Calculated properties

According to HSE06 at r2SCAN's lattice, the Sn–C complex (Sn_{Si}–C_{Si}) in α-quartz SiO₂ (P3₂21, trigonal) (charge 0, C1 symmetry) (remark: the structure may be metastable in r2SCAN) has a mean C–O distance (defect C to 4 O neighbours) of 1.385 angstrom.

At the rev-vdW-DF2 level, Al(CH₃)I(ads) → Al(CH₃)(ads) + I(ads) on the Mo(111) surface (remark: this method missed its lab check; no saddle, as the path falls straight to the products; the top lies below the separated reactants or products) shows an energy barrier of the proposed pathway from the adsorbed reactant of -0.01 eV.

At the r²SCAN level, N at the coincidence interface of Mo(110) with Ti(0001) (one solute atom per 1.05 nm², matched at 15:14 surface cells, rotated by 0.4°, Ti strained by 1.4% and -0.6%) (remark: not checked against measurements; an idealized interface, with no sites tried inside the Ti; the partner has distorted; the host has moments that may be an artifact) shows an E_seg^FS, interstitial solute from bulk Mo to the Mo fracture surface (negative = bound) of -2.51 eV.

At the harmonic transition-state theory on rev-vdW-DF2 level, the reaction H₂O* + Cl* → HCl* + OH* on the Ir(111) surface (remark: this method missed its lab check on barriers) shows a base-10 logarithm of the per-site forward rate constant in s⁻¹ at 200 °C and unit coverages of -1.5, a base-10 logarithm of the per-site forward rate constant in s⁻¹ at 300 °C and unit coverages of 1.0, a base-10 logarithm of the per-site forward rate constant in s⁻¹ at 400 °C and unit coverages of 2.8 and a log10 of the reverse rate constant in s⁻¹ at 300 °C, per site at unit coverages of 12.0.

According to LAK ΔSCF on r2SCAN geometries, a Ga atom (with a share of the trapped electrons; neighbours O at 1.89, 1.93, 2.01 and 2.31 Å; nearest metal Zn at 2.73 Å; 1.78 Å from the defect) at an O vacancy (charge 0; the missing O was bonded to 1 In, 1 Ga and 2 Zn; nearest metals In at 1.5 Å, Ga at 1.8 Å, Zn at 1.8 Å, Zn at 2.8 Å and Ga at 3.7 Å) in amorphous In-Ga-Zn oxide (In:Ga:Zn = 2:1:1) (remark: not checked against measurements; a learned potential made the glass) has a core-electron binding energy shift ΔCEBE of Ga 2p from the Ga mean in the defect-free film of -0.05 eV.

At the LAK on r2SCAN geometries level, the nearest metal to an H on metal at an O vacancy holding one H (charge +1) in amorphous indium-gallium oxide (1:5 In:Ga) (remark: such values missed their lab check; a learned potential made the glass; some sites include a lasting rearrangement of the glass) shows a mean absolute ⁷¹Ga quadrupolar coupling constant C_Q over 6 sites where that atom is Ga of 20.1 MHz, a lower end of the range of unsigned ⁷¹Ga quadrupole couplings C_Q at 6 such gallium sites of 9.5 MHz, an upper end of the range of unsigned ⁷¹Ga quadrupole couplings C_Q at 6 such gallium sites of 36.3 MHz, a 1σ variability of the ⁷¹Ga QCC magnitude (C_Q) among 6 Ga sites of 9.0 MHz, a size of the quadrupole coupling C_Q of ⁷¹Ga (mean over the 3 sites where it's bonded to 3 O and 1 H) of 25.8 MHz and a size of the quadrupole coupling C_Q of ⁷¹Ga (mean over the 3 sites where it's bonded to 4 O and 1 H) of 14.4 MHz.

According to LAK on r2SCAN geometries, an O atom (bonded to 4 In; 2.64 Å from the defect) at interstitial H (charge +1; as a hydroxyl; nearest metals In at 2.3 Å, In at 2.6 Å, In at 2.7 Å, In at 2.7 Å and Ga at 3.0 Å) in amorphous oxide with a metal composition of In:Ga:Zn = 2:2:1 (remark: such values missed their lab check; a learned potential made the glass; includes a lasting rearrangement of the glass) has an oxygen-17 quadrupolar coupling C_Q of -1.11 MHz.

At the CCSD(T)//ωB97X-D3(BJ) level, the reaction YO(OH)(g) → YO(g) + OH(g) (remark: not checked against measurements) shows a bond cleavage energy at 0 K of 4.56 eV.

At the harmonic transition-state theory on rev-vdW-DF2 level, (CH₃)₃CN* → CH₃C(CH₂)(CH₃)N* + H* on the Si-terminated tetragonal MoSi₂(112) surface (remark: this method missed its lab check on barriers) shows a log10(kf/s⁻¹) at 200 °C of -5.0, a log10(kf/s⁻¹) at 300 °C of -1.9 and a log10(kf/s⁻¹) at 400 °C of 0.3.

According to r2SCAN + a Boltzmann size-effect model, Re₃N (P6̄m2, hexagonal) ((10-11) top surface, current along [-12-10], single crystal with fully diffuse surfaces) (remark: not checked against measurements; its bulk resistivity comes from a calculation that missed its lab check) has a line resistivity at 295 K (5 nm CD, aspect ratio 1) of 33.5 uOhm cm, a line resistivity at 295 K (10 nm CD, aspect ratio 1) of 25.0 uOhm cm and a line resistivity at 295 K (20 nm CD, aspect ratio 1) of 20.7 uOhm cm.

At the RPBE on r2SCAN+rVV10 geometries level, one tantalum atom on an unsupported 1T-PtS₂ monolayer with two sulfur vacancies, one on each side, at the closest possible distance (remark: not checked against measurements; may not be converged; the empty opening is metastable; a trap on the path costs more to leave) shows a permeation barrier across the sheet, referenced to the landing site of 0.23 eV.

At the LAK on r2SCAN geometries level, an O atom (bonded to 1 In, 1 Ga and 1 Zn; 3.96 Å from the defect) at an O vacancy holding one H (charge +1; as H on metal; the missing O was bonded to 1 In, 1 Ga and 1 Zn; nearest metals Zn at 1.8 Å, In at 2.0 Å, Ga at 2.8 Å, Zn at 3.0 Å and Zn at 3.3 Å) in low-density a-InGaZnO₄ model with ρ = 5.24 g·cm⁻³ (remark: such values missed their lab check; a learned potential made the glass; the structure isn't a minimum in HSE06) shows an oxygen-17 quadrupolar coupling C_Q of 3.49 MHz.

At the r²SCAN level, an O atom (bonded to 2 In and 1 Ga at 1.89 to 2.12 Å) in amorphous In-Ga-Zn oxide (In:Ga:Zn = 3:1:1) (defect-free, quenched sample 3) (remark: such values missed their lab check; a learned potential made the glass) shows an oxygen-17 quadrupolar coupling C_Q of 3.46 MHz and an electric field gradient asymmetry parameter of 0.62.

According to RPBE on rescaled r2SCAN geometries, carbon trapped by the nickel vacancy in NiAl (Pm3̄m, cubic) (remark: not checked against measurements) has a log₁₀ cv for 50% C trapping at 100 °C (cv in vacancies per host atom) of -5.9, a log₁₀ cv for 50% C trapping at 400 °C (cv in vacancies per host atom) of -3.5 and a log₁₀ cv for 50% C trapping at 800 °C (cv in vacancies per host atom) of -2.4.

According to HSE06+rVV10 on r2SCAN+rVV10 geometries, single Fe atom on defective monolayer h-BN (divacancy, free-standing) (remark: not checked against measurements; leaving the opening costs more) has a permeation barrier across the sheet, referenced to the landing site of 0.14 eV.

At the r²SCAN level, Ni substituting for W at the Σ9 (114)[1-10] symmetric tilt grain boundary in bcc W (one Ni atom per 0.21 nm² of boundary, pulled along its normal at 0 K with the lateral lattice held, 34-site bicrystal 4.5 Å across at its narrowest with boundaries 13 Å apart, strain counted from the clean bicrystal's length, tension positive) shows a σn at ε = 0% of 11.8 GPa, a σn at ε = 3% of 20.8 GPa, a σn at ε = 6% of 27.6 GPa and a σn at ε = 9% of 31.3 GPa.